First-principles data

Compound; Symmetry; Theory; Result
tetragonal RhRu4Ta5; P4/mmm, No. 123; r²SCAN; "C_abs/V of a small sphere in water (400–700 nm) 9.0 μm²/μm³; C_abs/V of a small sphere in water (700–1350 nm) 5.2 μm²/μm³"
rhombohedral Ce3N8PaSr4; R-3m, No. 166; r²SCAN; "shortest Pa–N distance 2.36 Å; shortest Ce–N distance 2.44 Å; shortest Sr–N distance 2.71 Å"
orthorhombic PSc3Se2; Immm, No. 71; r²SCAN; "mean net atomic charge of Sc from Bader analysis 1.64 e; mean net atomic charge of P from Bader analysis -1.99 e; mean net atomic charge of Se from Bader analysis -1.46 e"
trigonal AlInLa2Pd4; P-3m1, No. 164; r²SCAN; "C_abs/V of a small sphere in water (400–700 nm) 24 μm²/μm³; C_abs/V of a small sphere in water (700–1350 nm) 6.1 μm²/μm³"
hexagonal AsLa2Pd2Sb; P-6m2, No. 187; r²SCAN; "electron occupation of the 5d subshell per lanthanum atom 1.9; centroid of the occupied La 5d PDOS (EF = 0) -3.12 eV; electron occupation of the 4f subshell per lanthanum atom 0.2; centroid of the occupied La 4f PDOS (EF = 0) -2.26 eV; electron occupation of the 4d subshell per palladium atom 9.3; centroid of the occupied Pd 4d PDOS (EF = 0) -3.59 eV"
KTl2BrF2; P21/m; r²SCAN+rVV10 shifted to the HSE06 gap; "long-wavelength refractive index 1.99; ε_inf 3.98; refractive index at 589 nm 2.09; birefringence in the long-wavelength limit 0.128; Δn at 589 nm 0.161; Abbe number 14"
tetragonal Li4SnTl3; I4/mmm, No. 139; r²SCAN; "C_abs/V of a small sphere in water (400–700 nm) 9.5 μm²/μm³; C_abs/V of a small sphere in water (700–1350 nm) 1.0 μm²/μm³"
Ag3FeO4; I-42m; r²SCAN+U; "C_abs/V of a small sphere in water (400–700 nm) 8.7 μm²/μm³; C_abs/V of a small sphere in water (700–1350 nm) 32 μm²/μm³"
KSr3BiO6; R-3c; r²SCAN + spin-orbit coupling; "spin-splitting energy ΔE (VB) 0.00 meV; spin-splitting coefficient αVB 0.00 eV Å; spin splitting ΔCB 0.00 meV; spin-splitting coefficient αCB 0.00 eV Å"
hexagonal Co6P4Sc; P-6m2, No. 187; r²SCAN; "C11 389 GPa; C12 125 GPa; C13 133 GPa; C33 384 GPa; C44 88.1 GPa"
tetragonal AsAu5Mg; P4/mmm, No. 123; r²SCAN; "mean net atomic charge of Mg from Bader analysis 1.66 e; mean net atomic charge of Au from Bader analysis -0.36 e; mean net atomic charge of As from Bader analysis 0.16 e"
monoclinic Na3RhS6Ti2; C2/m, No. 12; r²SCAN shifted to the HSE06 gap; "b-axis refractive index at 589 nm 0.88; n (E ∥ c, λ = 589 nm) 2.01; index of refraction for 589 nm light polarized perpendicular to the bc-plane 2.49"